Computed values

According to DFT-HSE06, the (101) surface of Y5PdCu4 [P4/mmm] (10.1 Å film) (remark: doubtful: it includes the strain energy of another functional's geometry) has a surface energy of 1.34 J/m2.

According to DFT (LDA), neutral V<sub>In</sub> (site 2 of 4) in AlAs<sub>3</sub>In<sub>4</sub>P<sub>2</sub> [No. 1] (30-atom host supercell) (remark: doubtful: the moment doesn't fit the electron count, so bands are partly filled on this k-mesh) has a net spin moment of the cell of 0.640 μB and a largest spin moment on one atom of 0.414 μB.

According to DFT-HSE06, RuSb(010) [No. 62] (film 7.6 angstroms in thickness) (remark: doubtful: it includes the strain energy of another functional's geometry) has a surface energy of 1.75 J/m2.

At the DFT-PBEsol level, As substituting for N (next to 6 Ta) in Ta2WMoN4 [P3m1] (1 in 16) shows a density of states within about 0.4 eV of the Fermi level of 0.309 states/eV per atom.

According to DFT-PBEsol, B<sub>2</sub>C<sub>2</sub>Ca [No. 140] has a volume of 10.3 Å³/atom.

At the N12 level, the (11-20) surface of Hg3ZnTe4 [R3m] (6.8 Å film) shows an ionization potential of 4.77 eV.

According to DFT-r2SCAN, the (001) surface of BaMoO4 [P21/m] (14.9 Å film) has an ionization potential of 5.96 eV.

At the DFT-PBEsol level, C<sub>5</sub>Ta<sub>2</sub>Ti<sub>4</sub> [No. 12] shows a density of states within about 0.4 eV of the Fermi level of 0.323 states/eV per atom.

At the DFT (LDA) level, AsCaMgSbSr(100) [No. 36] (film 9.0 angstroms in thickness) shows a theoretical smallest direct gap of 0.686 eV.

At the DFT-PBEsol level, the (110) surface of Cs2TiF6 [Fm-3m] (12.7 Å film) shows a surface energy of 0.12 J/m2.

At the DFT-HSE06 level, HfN<sub>6</sub>NbTi<sub>4</sub> [No. 99] shows a density of states within about 0.4 eV of the Fermi level of 0.312 states/eV per atom.

According to DFT-HSE06, SrY2F8 [C2] has a shortest distance between two atoms of 2.187 Å.

At the HISS level, a two-dimensional structure of I<sub>4</sub>MgV [No. 10] (2 layers thick) shows a theoretical band gap of 4.47 eV.

According to DFT-PBEsol, Co<sub>4</sub>IrPt(10-10) [No. 164] (film 4.5 angstroms in thickness) has a density of states within about 0.2 eV of the Fermi level of 1.280 states/eV per atom, a spin polarisation near the Fermi level of -46.76 % and a largest spin moment on one atom of 1.961 μB.

According to DFT (LDA), Mo<sub>3</sub>NbSe<sub>6</sub>Te<sub>2</sub> [No. 156] has a density of states within about 0.4 eV of the Fermi level of 0.256 states/eV per atom.

At the AM05 level, Br substituting for Te (site 1 of 2) in Pb5SSe2Te2 [Fmm2] (1 in 6) (remark: doubtful: it includes the strain energy of another functional's geometry) shows a substitution energy of -0.32 eV.

At the DFT-PBEsol level, CoNi<sub>2</sub>Pt<sub>2</sub>(11-20) [No. 160] (film 6.6 angstroms in thickness) shows a density of states within about 0.2 eV of the Fermi level of 1.482 states/eV per atom, a spin polarisation near the Fermi level of -53.67 % and a largest spin moment on one atom of 2.017 μB.

At the DFT-r2SCAN level, GeOSc(100) [No. 129] (film 7.4 angstroms in thickness) shows a surface energy of 1.16 J/m2.

At the DFT-r2SCAN level, neutral Pd<sub>i</sub> in Ni<sub>3</sub>PdSe<sub>6</sub> [No. 146] (30-atom host supercell) shows a density of states within about 0.4 eV of the Fermi level of 0.569 states/eV per atom.

At the DFT-r2SCAN level, O<sub>6</sub>PtRa<sub>2</sub>Sr(110) [No. 225] (film 12.1 angstroms in thickness) shows a mean distance to the nearest neighbour of 2.169 Å, a distance between the film's outermost nuclei of 11.39 Å and a shortest distance between two atoms of 1.867 Å.

According to DFT-HSE06, Cd<sub>2</sub>Pb<sub>2</sub>Se<sub>5</sub>Sn(100) [No. 166] (film 10.7 angstroms in thickness) has a surface energy of 0.40 J/m2.

At the DFT-HSE06 level, neutral N<sub>C</sub> in C<sub>2</sub>N<sub>2</sub>TaZr<sub>3</sub> [No. 166] (32-atom supercell, referenced to the pure elements) (remark: doubtful: it includes the strain energy of another functional's geometry) shows a formation energy of -1.06 eV.

At the DFT-r2SCAN level, the (001) surface of CoNi2 [I41/amd] (20.7 Å film) shows a work function of 4.68 eV.

At the AM05 level, neutral Cu<sub>i</sub> in Br<sub>2</sub>ClHK<sub>4</sub> [No. 10] (32-atom supercell, referenced to the pure elements) (remark: doubtful: it includes the strain energy of another functional's geometry) shows a formation energy of 2.67 eV.

At the DFT-HSE06 level, O<sub>N</sub> (site 2 of 4) in In<sub>2</sub>NP [No. 156] (1 out of 12) shows a theoretical gap between filled and empty levels of 0.000 eV.

According to r2SCAN+D3(BJ), neutral V<sub>W</sub> (next to 3 S and 3 Se) in NbS<sub>6</sub>Se<sub>2</sub>W<sub>3</sub> [No. 44] (24-atom host supercell) has a density of states within about 0.4 eV of the Fermi level of 0.355 states/eV per atom.

According to BEEF-vdW, neutral V<sub>Lu</sub> in GeLu<sub>2</sub>O<sub>7</sub>Si [No. 8] (33-atom host supercell) has a net spin moment of the cell of 3 μB and a largest spin moment on one atom of 0.495 μB.

At the r2SCAN+D3(BJ) level, neutral V<sub>K</sub> in CdCsKSn [No. 38] (32-atom host supercell) shows a net spin moment of the cell of 1 μB and a largest spin moment on one atom of 0.071 μB.

At the OFR2 level, neutral V<sub>As</sub> (next to 1 Al and 3 Ga) in AlAs<sub>3</sub>Ga<sub>4</sub>Sb<sub>2</sub> [No. 8] (30-atom supercell, referenced to the pure elements) (remark: doubtful: it includes the strain energy of another functional's geometry) shows a formation energy of 3.55 eV.

At the PET-OMAD-S (machine-learned potential) level, Ga<sub>2</sub>Sr<sub>5</sub> [No. 15] shows a volume of 38.7 Å³/atom.

According to HSE12s, a neutral B interstitial in Ti6NO [P-31c] (64-atom cell) has a density of states within about 0.4 eV of the Fermi level of 0.401 states/eV per atom.

At the r2SCAN+D3(BJ) level, Sb<sub>Se</sub> (site 4 of 7) in Hf<sub>2</sub>Se<sub>7</sub>Te<sub>3</sub>Zr<sub>3</sub> [No. 1] (1 out of 14) shows a density of states within about 0.4 eV of the Fermi level of 0.197 states/eV per atom.